Calculated properties

RPBE-D3//r2SCAN+rVV10 run on SiH3(NMe2) adsorbed on fluorinated wurtzite ZnO(10-10), with 11.9 F per nm², coverage 0.75 per nm², reacted: split into SiC2H8N (on O) and H (on Zn), 1 Si-H bond opened (remark: not checked against measurements; the surface is metastable, as it has a lower form; other products may be lower) finished: adsorption energy with surface reaction, referenced to the gas-phase molecule (exothermic negative) = -1.20 eV
r2SCAN meta-GGA run on Ge (Fd-3m) with Ga on 1.85% of the Ge sites (8.1×10²⁰ cm⁻³), periodic array of neutral dopants, at the undoped r2SCAN lattice (remark: not checked against measurements) finished: calculated lattice-strain component of ΔE_g upon doping = 0.000 eV
BEEF-vdW on rev-vdW-DF2 geometries run on bare monoclinic HfO2(-111), ordered monolayer of the carboxylic acid C11H5F17O2 (R-COOH → RCOO* + H*, R = 1H,1H,2H,2H-perfluorodecyl, H* on a surface anion) (remark: this kind of calculation missed its lab check) finished: molecular surface concentration (2.29 or 3.44, whichever has the lower energy per molecule) = 2.29 molecules/nm²
transition-state theory on r2SCAN+rVV10 run on Co(0001) (clean surface), reaction MoO2Cl2 → MoOCl2* + O* at a full inhibitor layer of (dimethylamino)trimethylsilane (bound by SiMe3(NMe2) → SiC5H14N* + ½ H2; 2.0 per nm²), A = 1.47 nm², P = 10 Pa (remark: not checked against measurements; its electronic state is in doubt; the product can fall back, so it assumes a further step that takes 1 s; with estimated vibrations) finished: log10 of the net rate per site in s⁻¹ at 250 °C, ignoring competing reactions = -9.0, log10 of the net rate per site in s⁻¹ at 400 °C, ignoring competing reactions = -7.0, log10 of the net rate per site in s⁻¹ at 550 °C, ignoring competing reactions = -5.7
r2SCAN on PBEsol geometries run on Os2Al3 in I4/mmm, randomly placed Os atoms on Al sites, 6.0 per 100 lattice sites, or 10% of the Al sites, begun with parallel moments (remark: this functional tends to overestimate metals' moments) finished: N(E_F) = 0.36 states/(eV atom)
ωB97M-V//r2SCAN+rVV10 run on Ti(OiPr)4 adsorbed on bare monoclinic ZrO2(-111), not dissociated, surface concentration 0.56E14 cm-2 (remark: not checked against measurements; at best metastable, as a reacted form is lower in r2SCAN+rVV10) finished: E_slab+ads − E_slab − E_ads,free = -4.00 eV
r2SCAN + Boltzmann transport with a constant mean free path run on CaPd₂Si₂ in I4/mmm, r²SCAN geometry (remark: not checked against measurements) finished: transverse orbital magnetoresistance Δρ/ρ at Bλ = 100 T nm (averaged over three axes) = 1.2 %, transverse orbital magnetoresistance Δρ/ρ at Bλ = 1000 T nm (averaged over three axes) = 34 %, longitudinal Lorentz-force magnetoresistance Δρ/ρ_0 (three-axis mean, B × mean free path = 100 T nm) = 0.69 %, longitudinal Lorentz-force magnetoresistance Δρ/ρ_0 (three-axis mean, B × mean free path = 1000 T nm) = 19 %
HSE06 hybrid DFT run on C (carbon) in Fd3̄m, magnesium substitutional, energetically preferred configuration in each charge state finished: (0/-1) charge transition level above the VBM at -1.5% hydrostatic volume change = 2.123 eV, (0/-1) charge transition level above the VBM at +1.5% hydrostatic volume change = 2.103 eV, E_v-referenced 0/-1 charge-state transition energy at -2% biaxial strain in the (001) plane, most favourable orientation = 2.052 eV, E_v-referenced 0/-1 charge-state transition energy at +2% biaxial strain in the (001) plane, most favourable orientation = 1.878 eV, thermodynamic transition level (0/-1) relative to the valence band maximum, uniaxial stress along [110] giving -1% strain, energetically preferred orientation = 2.043 eV, thermodynamic transition level (0/-1) relative to the valence band maximum, uniaxial stress along [110] giving +1% strain, energetically preferred orientation = 2.067 eV
LAK on r2SCAN geometries run on amorphous In-Ga-Zn oxide (In:Ga:Zn = 1:3:2), O atom (bonded to 2 In and 1 Ga; 2.58 Å from the defect) at an O vacancy holding one H (charge -1; as H on metal; the missing O was bonded to 1 In and 2 Ga; nearest metals Ga at 1.8 Å, Ga at 2.0 Å, Ga at 2.8 Å, In at 3.0 Å and Zn at 3.3 Å) (remark: such values missed their lab check; a learned potential made the glass; metals trap two of the electrons, and in HSE06 such forms are almost never as stable as charge +1; includes a lasting rearrangement of the glass) finished: ¹⁷O quadrupole coupling C_Q (eQV_zz/h) = 5.60 MHz
LAK on r2SCAN geometries run on a-InGaZnO (In:Ga:Zn = 1:1:2), O atom (bonded to 2 Ga and 1 Zn; 2.62 Å from the defect) at interstitial H (charge -1; as a hydroxyl; nearest metals Zn at 2.5 Å, Zn at 2.6 Å, Ga at 2.9 Å, In at 3.4 Å and Ga at 3.5 Å) (remark: such values missed their lab check; a learned potential made the glass; metals trap two of the electrons, and in HSE06 such forms are almost never as stable as charge +1) finished: ¹⁷O quadrupole coupling C_Q (eQV_zz/h) = -4.04 MHz
rev-vdW-DF2//r2SCAN+rVV10 run on NH₂ on hydroxylated α-quartz SiO₂(0001) with 9.7 geminal (Q2) silanols per nm², not dissociated, surface concentration 0.70E14 cm-2 (remark: the same calculation in r2SCAN+rVV10 missed its lab check) finished: E_slab+ads − E_slab − E_ads,free = -0.43 eV
r2SCAN+rVV10//rev-vdW-DF2 run on the reaction CCN* → C2* + N* on Ru(0001) (remark: the same calculation in rev-vdW-DF2 missed its lab check) finished: E_TS − E_IS, with the adsorbed reactant as initial state = 1.03 eV